r2SCAN meta-GGA gives an O atom (neighbours Ga at 1.89 Å (which has 3 O), Zn at 1.99 Å (4 O), Zn at 2.01 Å (4 O), Ga at 2.34 Å (5 O); 1.63 Å from the defect) at an O vacancy holding one H (charge -1; as H on metal; the missing O was bonded to 2 Ga and 2 Zn; nearest metals Zn at 2.0 Å, Ga at 2.0 Å, Zn at 2.0 Å, Ga at 2.4 Å and Zn at 3.3 Å) in amorphous InGaZnO4 (remark: not checked against measurements; a learned potential made the glass; metals trap two of the electrons, and in HSE06 such forms are almost never as stable as charge +1; without the cell's charged background, about 0.2 eV higher per unit of positive charge; with the core hole its sign may differ) an initial-state O 1s core-level shift (CLS) from the mean O binding energy in the defect-free film of -0.34 eV and a defect-induced initial-state shift in the O 1s binding energy of the same atom of -0.71 eV.